Within r²SCAN with HSE06 band edges, the F_O defect in monoclinic SrTiSiO5 (C2/c) (4e site at (0, 0.06, 0.25), most favorable growth conditions for the defect) (remark: further charges may be stable; Its formation energy is below zero at every Fermi level, so either the crystal takes up this defect in bulk, or a competing phase that would limit it isn't listed) is found to have a defect formation energy of the +1 charge state for EF at the valence band edge of -4.01 eV and a defect formation energy of the 0 charge state for EF at the valence band edge of -0.31 eV.

The K_Ba defect in tetragonal Ba3TiS5 (I4/mcm) (Wyckoff site 8h, x = 0.16, y = 0.66, z = 0) was studied in DD-RSH-CAM, where its charge-state transition level (-/+) referenced to the VBM equals 0.62 eV and its charge-state transition level (-/+) under the CBM equals 2.10 eV.

Within DD-RSH-CAM, the Ti_Si defect in zircon-type hafnium(IV) silicate (remark: further charges may be stable) is found to have a charge-state transition level (0/2+) referenced to the VBM of 1.10 eV, a charge-state transition level (0/2+) under the CBM of 7.82 eV, a charge-state transition level (-/0) referenced to the VBM of 6.11 eV, a charge-state transition level (-/0) under the CBM of 2.81 eV, a charge-state transition level (2-/-) referenced to the VBM of 7.93 eV and a charge-state transition level (2-/-) under the CBM of 0.99 eV.

Within r²SCAN with HSE06 band edges, the Be_Si defect in orthorhombic BaBe2Si2O7 (Pmn21) (remark: further charges may be stable) is found to have a charge-state transition level (-/0) referenced to the VBM of 2.19 eV, a charge-state transition level (-/0) under the CBM of 5.45 eV, a charge-state transition level (2-/-) referenced to the VBM of 2.93 eV and a charge-state transition level (2-/-) under the CBM of 4.71 eV.

Within r²SCAN, the V_As–Zn_Ga complex in CuAu-I ordered In0.5Ga0.5As (compositionally ordered alloy) is found to have a charge-state transition level (0/2+) referenced to the VBM of -0.22 eV.

Within r²SCAN, a (11-1)-oriented surface of monoclinic Cu2MgSiTeSe3 (Cm) (terminated by half a plane of Mg, with Se beneath, from the bulk band edges) is found to have an ionisation energy of 4.98 eV.

The K_La defect in rhombohedral potassium lanthanum sulfide (R-3m) (growth conditions most conducive to defect formation) was studied in r²SCAN+rVV10 with HSE06 band edges, where its defect formation energy of the 0 charge state for EF at the valence band edge equals 2.59 eV, its defect formation energy of the -1 charge state for EF at the valence band edge equals 2.89 eV and its defect formation energy of the -2 charge state for EF at the valence band edge equals 4.03 eV.

Within r²SCAN, Na on Cd's site next to P on Te's site in zinc-blende CdTe (F-43m) (remark: the host may rearrange around Na_Cd–P_Te(+2); the host may rearrange around Na_Cd–P_Te(0); a lower state of Na_Cd–P_Te(0) may be missing) is found to have a charge-state transition level (0/2+) referenced to the VBM of -0.17 eV.